DFT results

Q: What does EAM (force field) give for orthorhombic Ti2TaAl3 in Pmmm (remark: doubtful: it relaxed to a cell whose proportions differ from the given one's by over 8%; without LO-TO splitting)?
A: The highest-frequency Γ mode without LO–TO splitting is 261 cm-1.

Q: What does PBEsol give for rhombohedral K4PtNi (11-20) in R-3m (8.0 Å thick film)?
A: The mean distance to the closest neighbouring atom is 3.154 Å, the distance between the top and bottom atomic planes of the slab is 5.542 Å and the smallest interatomic separation is 3.108 Å.

Q: What does r²SCAN give for Ga replacing Sn in triclinic Si4Ge3Sn in P1 (sublattice concentration 1/4)?
A: The substitution energy is -0.18 eV.

Q: What does PET-OMat-S (machine-learned potential) give for hexagonal diiron arsenide in P-62m?
A: The E_f is -0.04 eV per atom.

Q: What does PBE give for a sheet of AgCrP2Se6 in C2 (1 layer)?
A: The CBM depth below vacuum is 4.39 eV.

Q: What does PBEsol give for the (110) surface of LuTiN2 in P4/mmm (4.5 Å film)?
A: The surface energy is 1.26 J m-2.

Task: estimate the PBE result for cubic chromium(II) telluride (001) in Fm-3m (17.2 Å thick film).
Answer: magnetization M 2.00 μ_B/atom

Task: estimate the PBE result for Si replacing In (4-fold site) in trigonal In2CS in P3m1 (+1% biaxial strain in the (0001) plane (indexed on the ordered cell), 1 in 18) (remark: doubtful: it includes the strain energy of another functional's geometry).
Answer: substitution energy 0.58 eV